DFT results

[MS0] Hf5GaSb3 (P63/mcm), Pb_Sb, 1-in-12 replacement (remark: doubtful: it includes the strain energy of another functional's geometry): substitutional energy = 0.80 eV
[HSE06 hybrid DFT] La5NS4 (C2/m), Zr_La (site 2 of 3), 1-in-15 replacement (remark: doubtful: it includes the strain energy of another functional's geometry): substitutional energy = 1.06 eV